With r²SCAN, we obtain for MnRu3 (space group P63/mmc) a mean spins by Hirshfeld partitioning (Mn) of 3.17 μB.